{"formula": "free-standing (111) slab of polar orthorhombic (Pca21) HfO2 with 5 cation layers", "case": "polar axis c, with 1 × (O replaced by 2 F) on each face per 45 Å² cell", "xc": "one-shot HSE06 on r2SCAN+rVV10 orbitals and geometries", "remark": "not checked against measurements", "parent-crystal ΔE vs. bulk monoclinic (P21/c) [meV per cation]": 71.9, "ionization energy shift with respect to the bare film (referenced to the bulk band edge, average of both faces) [eV]": 0.58}
{"formula": "free-standing (101) slab of polar orthorhombic (Pca21) ZrO2 with 8 cation layers", "case": "polar axis c, 1×2 cell, with 1 × (OH⁻ added on the positive face and H⁺ added on the negative face) per 74 Å² cell", "xc": "r2SCAN+rVV10", "remark": "not checked against measurements", "parent-crystal ΔE vs. bulk monoclinic (P21/c) [meV per cation]": 34.8}
{"formula": "a free-standing (010) film of 3 cation layers cut from polar orthorhombic (Pca21) Hf0.5Zr0.5O2", "case": "polar axis c, Hf and Zr in alternate planes, bare", "xc": "r2SCAN on r2SCAN+rVV10 geometries", "remark": "not checked against measurements", "parent-crystal ΔE vs. bulk monoclinic (P21/c) [meV per cation]": 54.6}